Calculated properties

With HSE06 on r2SCAN geometries, we obtain for an H atom (neighbours Zn at 1.74 Å (which has 3 O), In at 1.94 Å (3 O); nearest O at 3.05 and 3.08 Å) at an O vacancy holding one H (charge 0; as H on metal; the missing O was bonded to 2 In and 2 Zn; nearest metals In at 1.8 Å, In at 2.2 Å, Zn at 2.3 Å, Zn at 2.5 Å and Ga at 4.0 Å) in low-density amorphous structure of InGaZnO4 at 5.24 grams per cubic centimetre (remark: not checked against measurements; a learned potential made the glass; this form is never the stable one in HSE06) a ¹H isotropic hyperfine coupling constant of 138 MHz, a ¹H HFCC (smallest-magnitude principal component) of 135 MHz, a principal hyperfine parameter A_ii of ¹H (second largest in magnitude) of 136 MHz and a largest-magnitude principal value of the ¹H hyperfine tensor of 143 MHz.
With r2SCAN + a Boltzmann size-effect model, we obtain for ScRuSi (space group Pnma) ((010) surface orientation, in-plane transport direction orthogonal to [100], no grain boundaries, purely diffuse surface scattering) (remark: not checked against measurements; its bulk resistivity comes from a calculation that missed its lab check) a resistivity at 295 K for a film thickness of 5 nm of 81.9 μΩ-cm, a resistivity at 295 K for a film thickness of 10 nm of 75.0 μΩ-cm and a resistivity at 295 K for a film thickness of 20 nm of 71.7 μΩ-cm.
With HSE06 on r2SCAN+rVV10 geometries, we obtain for a substrate-free HfO2 film 6 cation layers thick, cut parallel to the (001) plane of the tetragonal P42/nmc crystal (indexed with a = 3.6 Å, b = 3.6 Å, c = 5.2 Å, no adsorbates) (remark: this method missed its lab check; the k-mesh can miss a band edge) an ionisation energy I from bulk E_v (mean of top and bottom faces) of 9.04 eV.
With HSE06, we obtain for Y–Ga co-doped polar o-phase ZrO2 (Pca2_1) with Y on 3.12% and Ga on 3.12% of cation sites, compensated by vacancies on 1.56% of O sites (σ = 0, Zr30YGaO63 SQS (one configuration), monodomain, direction 1 = longest axis, direction 3 = +P defined from the fluorite structure) (remark: not checked against measurements) a 33 component of the piezoelectric stress tensor e of -1.06 C/m2, a 31 component of the piezoelectric stress tensor e of -1.56 C/m2, a 32 component of the piezoelectric stress tensor e of -1.53 C/m2, a 15 component of the piezoelectric stress tensor e of -0.20 C/m2 and a 24 component of the piezoelectric stress tensor e of 0.70 C/m2.
Calculations on the isolated neutral Cr–Mo diatomic system (most stable electronic state found) with scalar-relativistic r2SCAN yield an ε_HOMO(R = 1.2 Å) of -3.81 eV, an ε_HOMO(R = 1.3 Å) of -3.91 eV, an ε_HOMO(R = 1.4 Å) of -4.04 eV, an ε_HOMO(R = 1.5 Å) of -4.19 eV, an ε_HOMO(R = 1.6 Å) of -4.35 eV and an ε_HOMO(R = 1.8 Å) of -4.62 eV.
With rev-vdW-DF2, we obtain for the reaction Ru(C2H5)Cp(CO)* → RuCp(CO)* + C2H5* on Ru(0001) (remark: this method missed its lab check) an E_a from the adsorbed reactant of 0.31 eV.
With PBEsol on r2SCAN geometries, we obtain for an extra Zn atom in hydrogenated amorphous silicon carbonitride (SiCN:H) with 21% H (mean over cells' lowest sites) (remark: not checked against measurements; the glass is a bond-switching model; the guest binds to a flaw of the glass in some cells) an ε(2+/0) − E_v of 0.50 eV.
Calculations on initially clean MgO(100) with 11.4 adsorbed HCl molecules per nm² (1.41 nm² supercell) with rev-vdW-DF2//r2SCAN+rVV10 (remark: a rebuilt layer, which a real surface needn't reach) yield a shift of the vacuum level from the unmodified surface, relative to the potential deep in the slab of 2.79 eV.
With transition-state theory on ωB97M(2)//PBE0-D3(BJ), we obtain for the gas-phase reaction GeCl3(OMe) → GeHCl3 + HCHO (remark: not checked against measurements) a base-10 logarithm of the high-pressure limiting rate constant (in s⁻¹) at 200 °C of -20.7, a base-10 logarithm of the high-pressure limiting rate constant (in s⁻¹) at 300 °C of -14.8 and a base-10 logarithm of the high-pressure limiting rate constant (in s⁻¹) at 400 °C of -10.7.
With rev-vdW-DF2, we obtain for N(CH3)2 adsorbed on Si-terminated tetragonal MoSi2(112) precovered with 14.5 Si per nm² (1.65 nm² cell) (remark: the surface itself rearranges; the search may have missed a lower arrangement of the layer) a q_ads (Bader) of -0.70 e, an adsorbate-induced work function change of -0.27 eV and a highest-frequency harmonic mode of the adsorbate of 2998 cm^-1.
With G0W0 from r2SCAN + r2SCAN relaxation energies, we obtain for a copper atom occupying a tantalum lattice site (Cu_Ta) in orthorhombic tritantalum pentanitride (8f position, CN = 6 (N), average neighbour distance 2.09 Å) (remark: less sure for a partly filled d or f shell; not converged with the cell's size; not checked against measurements) an ε(2+/1+) − E_v of 0.99 eV.
Calculations on the gas-phase dissociative ionization e⁻ + InCl3(thf) → InCl3⁺ + THF + 2 e⁻ (thf: tetrahydrofuran) with r2SCAN-D4//ωB97X-D3(BJ) (remark: not checked against measurements) yield a thermodynamic threshold (T = 0 K) of 11.94 eV.
Calculations on the gas-phase dissociative ionization e⁻ + Ta(NtBu)(NH2)3 → Ta(NtBu)(NH2)2 + NH2⁺ + 2 e⁻ with ωB97M-V//ωB97X-D3(BJ) (remark: not checked against measurements) yield a thermodynamic threshold (T = 0 K) of 15.54 eV.
With ωB97M-V/SMD//B3LYP-D4 with no outer waters, we obtain for aqueous [In(C4H5O6)(H2O)5]²⁺ (octahedral, singlet, ligand bound by 1 carboxyl O, protonated at alcohol O ×2 and carboxyl O; ligand, in any protonation state: L-tartrate) an E_HOMO of -10.346 eV, an E(LUMO) (may correspond to a diffuse state) of -0.021 eV, a Gibbs energy of solvation in a continuum solvent of -983.0 kJ mol⁻¹ and a dipole moment in the center-of-mass frame of 21.06 D.
Calculations on the aqueous cleavage of the Si-H bond of Si(SiH3)2(OH)-H (a cluster model of silicon) by HF (3 further explicit waters, etchant at 1 mol/L, associative path) with r2SCAN-D4/SMD//B3LYP-D4 (remark: this method missed its lab check; in ωB97M-V/SMD it lies below a neighboring minimum, so is no barrier from that side) yield a Gibbs free energy of the first transition state (Si-F bond formation and 2 H transfers) relative to the separated reactants at 25 °C of 52.5 kJ mol⁻¹.
With RPBE ΔSCF on r2SCAN+rVV10 geometries, we obtain for an N atom (bonded to 2 C and Hf, and to Ti of the surface; N-C 1.46 to 1.47 Å, N-Hf 2.20 Å, N-surface Ti 2.29 Å; one of 2 alike) of intact adsorbed Hf(NMe2)4 on clean TiN(100) (areal coverage of 0.86 per square nanometer) (remark: its lab check passed, but had no case like this; the hole is probably overscreened in this small cell) an E_B(N 1s) (E_F = 0, calibrated to one experimental line) of 399.15 eV and a ΔBE(N 1s) vs. the substrate peak of 1.93 eV.
Calculations on the elementary step SiH3* + * → SiH2* + H* on Rh(111) with harmonic transition-state theory on RPBE//rev-vdW-DF2 (remark: a bond is so stretched that an adsorbate may be little more than its pieces; no saddle, as the path falls straight to the products; a reactant or product has no intact minimum; further bonds break past the saddle) yield a log10 of the reverse rate constant in s⁻¹ at 300 °C, per site at unit coverages of 6.5.
With r2SCAN, we obtain for a Zn atom (neighbours O at 1.93, 2.00, 2.03 and 2.08 Å; nearest metal Zn at 2.78 Å; 2.78 Å from the defect) at interstitial H (charge +1; as a hydroxyl; nearest metals Zn at 2.3 Å, In at 2.5 Å, Zn at 2.7 Å, Zn at 2.7 Å and Zn at 2.8 Å) in amorphous In-Zn mixed oxide with a molar In-to-Zn ratio of 1:3 (remark: such values missed their lab check; a learned potential made the glass; includes a lasting rearrangement of the glass) a ⁶⁷Zn quadrupole coupling constant (C_Q) of -22.4 MHz and a η (EFG) of 0.32.
With HSE06 on r2SCAN+rVV10 geometries, we obtain for an Mg_Ga + O_N complex at the (10-10)-plane 180° domain wall in wurtzite GaN ({10-10} inversion domain boundary, IDB* structure, charge state q = 0, defect at (0.333, 0.667, 0) and (0.333, 0.667, -0.5) in fractions of the nonpolar parent cell, defect coverage one per 99 Å²) (remark: not checked against measurements) a trapping energy of the defect at the domain wall, positive if attractive of -0.033 eV and an unsigned energy difference of the defect between the two domains of 0.472 eV.
With transition-state theory on r2SCAN+rVV10, we obtain for the reaction Si3H8(g) + H* → SiH3* + Si2H6(g) (exchange with a surface group; the molecule's Si atom gives one of its own H atoms to the leaving group, and takes the surface's) at a surface Si atom on H-terminated Si(001)-(2×1) with one subsurface Ge atom directly below the reaction site (2.36 nm² supercell) (remark: not checked against measurements; a higher saddle may lie on the way; a lower path may exist) a log10 of the rate constant in s⁻¹ from the adsorbed state at 800 °C of 4.0 and a log10 of the rate constant in s⁻¹ from the adsorbed state at 1000 °C of 5.3.
Calculations on (O2)_i in a-InZnO (In:Zn = 1:2) (at a site beside a void where it rests at charge 0 as a triplet O2 molecule, with O bonded to In at 2.52 Å, In at 2.55 Å, and O bonded to Zn at 2.49 Å, Fermi level at the conduction band minimum, against O2 gas) with r2SCAN (remark: a learned potential made the glass; not checked against measurements, and a related check on crystals missed; without dispersion; one site in one model) yield an energy of formation for charge state 0 of 1.23 eV and an energy of formation for charge state -1 of 0.75 eV.
With LC-ωPBE-D3(BJ)/SMD//B3LYP-D4, we obtain for the aqueous reaction CH3COOH + Zn(OH)(OZn(OH)(H2O)2)(H2O)2 → Zn(OH)(OC(O)(CH3))(H2O)2 + Zn(OH)2(H2O)2 (undissociated species, c = 1 mol/L, pure H2O as implicit solvent only) (remark: checked against only a few measurements) a reaction free energy at 25 °C of 15.2 kJ mol⁻¹.
Calculations on blue gold (AuIn2) with r2SCAN + Boltzmann transport with electron-phonon scattering (remark: this method missed its lab check) yield an intrinsic (phonon-limited) resistivity ρ at 295 K of 7.70 μΩ-cm and an electron mean free path λ at 295 K, from the ρλ product and the phonon-limited resistivity of 14.4 nm.
Calculations on the isolated neutral K–Nb diatomic system (spin treatment: unrestricted, state: lowest found) with scalar-relativistic MP2 (remark: unlike r2SCAN's) yield a N_α − N_β at R = 0.35 Å of 2, a N_α − N_β at R = 0.6 Å of 0.00 and a N_α − N_β at R = 0.8 Å of 0.00.